Formula & Space group & System & Method & Remark & Result & measured \\
\hline
Ca2Pt2Al & Immm & +1.5% uniaxial strain along [001], other dimensions held & r²SCAN & - & density of states within about 0.2 eV of the Fermi level 0.383 states/eV per atom; energy relative to the unstrained cell 1.601 meV/atom; uniaxial stress, positive in tension 1.608 GPa & - \\
Ir$_{4}$ScMg & F$\bar{4}$3m & using the MgYIr$_{4}$ cell parameters & SCAN+rVV10 & - & density of states within about 0.2 eV of the Fermi level 0.894 states/eV per atom & - \\
NiCoRu$_{4}$Ta$_{2}$ & P4/mmm & - & PBEsol & - & density of states within about 0.2 eV of the Fermi level 1.015 states/eV per atom & - \\
Ti$_{3}$S$_{2}$Te$_{4}$ & P3m1 & - & BEEF-vdW & - & density of states within about 0.2 eV of the Fermi level 0.469 states/eV per atom & - \\
Ni$_{7}$Rh & Fm$\bar{3}$m & under biaxial strain of -2.4% in the (001) plane, other dimensions fixed & LDA & - & density of states within about 0.2 eV of the Fermi level 1.751 states/eV per atom; spin polarisation near the Fermi level -44.54 %; largest spin moment on one atom 0.710 μB; magnetocrystalline anisotropy (positive for an easy axis) -0.012 meV/atom; magnetocrystalline anisotropy per volume (positive for an easy axis) -0.195 MJ/m³; orbital moment of the most magnetic element 0.036 μB & - \\
MoTaC$_{2}$ & P$\bar{6}$m2 & - & MN15-L & - & density of states within about 0.2 eV of the Fermi level 0.486 states/eV per atom; mean Fermi velocity 3.786 10⁵ m/s & - \\
AlZnBa$_{2}$ & Imm2 & -1.5% equibiaxial strain in (100) & HSE06 & doubtful: the k-mesh, or the interpolation on it, may be too coarse & density of states within about 0.2 eV of the Fermi level 0.525 states/eV per atom; mean Fermi velocity 4.354 10⁵ m/s; energy relative to the unstrained cell 2.937 meV/atom & - \\
In2B3As3Sb2 & Imm2 & - & SG4 & - & density of states within about 0.2 eV of the Fermi level 0.421 states/eV per atom & - \\
Ta$_{2}$TiZr$_{3}$Ge$_{4}$ & Amm2 & - & r²SCAN & - & density of states within about 0.2 eV of the Fermi level 0.406 states/eV per atom & - \\
Fe$_{2}$CuInS$_{4}$ & I$\bar{4}$2m & - & PBEsol & - & density of states within about 0.2 eV of the Fermi level 0.869 states/eV per atom; largest spin moment on one atom 2.645 μB & - \\
manganese diselenide (MnSe$_{2}$) & P$\bar{3}$m1 & - & LDA+SOC & - & density of states within about 0.2 eV of the Fermi level 0.678 states/eV per atom; largest spin moment on one atom 2.644 μB; largest orbital moment on one atom, in size 0.026 μB & MnSe2 (pyrite, Pa-3): ordered moment 5 μB (for Mn) \\
Hg$_{4}$PbSSe$_{4}$ & R3m & - & PBEsol & - & density of states within about 0.2 eV of the Fermi level 0.333 states/eV per atom & - \\
Cd$_{4}$RhLa$_{2}$Ge$_{2}$ & I4/mmm & - & HSE06 & - & density of states within about 0.2 eV of the Fermi level 0.363 states/eV per atom & - \\
InRh$_{2}$Mn & P4/mmm & - & AM05 & - & density of states within about 0.2 eV of the Fermi level 0.717 states/eV per atom; mean Fermi velocity 2.384 10⁵ m/s; spin polarisation near the Fermi level 68.44 %; largest spin moment on one atom 3.618 μB & - \\
NiCo$_{2}$Fe$_{5}$ & I4/mmm & -1% equibiaxial strain in (001) & BEEF-vdW & - & density of states within about 0.2 eV of the Fermi level 0.846 states/eV per atom; spin polarisation near the Fermi level -65.44 %; largest spin moment on one atom 2.706 μB & - \\
Cu$_{2}$IrCoHf$_{2}$Sc$_{2}$ & P$\bar{4}$m2 & +1.5% equibiaxial strain in (100) & r²SCAN & - & density of states within about 0.2 eV of the Fermi level 0.675 states/eV per atom; energy relative to the unstrained cell 4.875 meV/atom; mean in-plane stress, positive in tension 3.197 GPa & - \\
NbMo2S3Te2Se & Cm & - & r²SCAN+rVV10+SOC & - & density of states within about 0.2 eV of the Fermi level 0.308 states/eV per atom & - \\
Cu3AsSe4 & P-43m & -3% uniaxial strain along [001] & PBEsol & - & density of states within about 0.2 eV of the Fermi level 0.415 states/eV per atom; energy relative to the unstrained cell 2.265 meV/atom; uniaxial stress, positive in tension -1.111 GPa & - \\
NiPtHf$_{2}$Si$_{4}$ & Pm & under biaxial strain of +1.5% in the (001) plane, other dimensions fixed & revTPSS & - & density of states within about 0.2 eV of the Fermi level 0.295 states/eV per atom & - \\
PtCuMnMg & F$\bar{4}$3m & - & PBEsol & not the ground state & density of states within about 0.2 eV of the Fermi level 0.489 states/eV per atom; mean Fermi velocity 6.338 10⁵ m/s; spin polarisation near the Fermi level -26.95 %; largest spin moment on one atom 3.697 μB & - \\
platinum (Pt) & R$\bar{3}$m & under biaxial strain of +2% in the (0001) plane, other dimensions fixed & r²SCAN & - & density of states within about 0.2 eV of the Fermi level 1.893 states/eV per atom; mean Fermi velocity 3.366 10⁵ m/s; energy relative to the unstrained cell 23.09 meV/atom; mean in-plane stress, positive in tension 10.88 GPa & - \\
GaTa$_{2}$C MAX phase & P6$_{3}$/mmc & - & SG4 & - & density of states within about 0.2 eV of the Fermi level 0.374 states/eV per atom & - \\
Hg$_{3}$MnS$_{2}$Te$_{2}$ & R$\bar{3}$m & - & r²SCAN & - & density of states within about 0.2 eV of the Fermi level 0.405 states/eV per atom; spin polarisation near the Fermi level 26.88 %; largest spin moment on one atom 4.438 μB & - \\
FeAgO4 & I-4 & +1.6% biaxial strain in the (100) plane & MN15-L & - & density of states within about 0.2 eV of the Fermi level 0.425 states/eV per atom; spin polarisation near the Fermi level 55.54 %; largest spin moment on one atom 1.516 μB & - \\
Ir$_{7}$Cr & Fm$\bar{3}$m & -1.5% equibiaxial strain in (111) & r²SCAN & - & density of states within about 0.2 eV of the Fermi level 0.746 states/eV per atom; spin polarisation near the Fermi level 19.65 %; largest spin moment on one atom 2.635 μB & - \\
Zn$_{4}$As & Pm$\bar{3}$m & - & PBEsol & - & density of states within about 0.2 eV of the Fermi level 0.363 states/eV per atom; elastic constant C11 112.5 GPa; elastic constant C12 6.36 GPa; elastic constant C44 -9.85 GPa & - \\
MoTaSi$_{2}$C$_{4}$ & P3m1 & at 6 GPa & HSE06 & - & density of states within about 0.2 eV of the Fermi level 0.277 states/eV per atom & - \\
PtNi$_{2}$Ti & P4/mmm & - & PBEsol & - & density of states within about 0.2 eV of the Fermi level 0.331 states/eV per atom; mean Fermi velocity 2.392 10⁵ m/s; shear modulus (Hill average) 119.7 GPa; Young's modulus (Hill average) 306.6 GPa; elastic constant C11 356.2 GPa; elastic constant C12 176.6 GPa & - \\
Pt3Ga2 & P-3m1 & - & PBEsol & - & density of states within about 0.2 eV of the Fermi level 0.432 states/eV per atom & - \\
WVGe$_{4}$ & C2/m & -2.4% equibiaxial strain in (100) & r²SCAN & - & density of states within about 0.2 eV of the Fermi level 0.340 states/eV per atom; energy relative to the unstrained cell 21.50 meV/atom; mean in-plane stress, positive in tension -9.833 GPa & - \\
Ga$_{3}$Ag$_{7}$ & C2/m & - & r²SCAN & - & density of states within about 0.2 eV of the Fermi level 0.263 states/eV per atom & - \\
Tl$_{2}$TaTi$_{3}$C$_{2}$ & P3m1 & at 3 GPa & HSE06 & - & density of states within about 0.2 eV of the Fermi level 0.251 states/eV per atom & - \\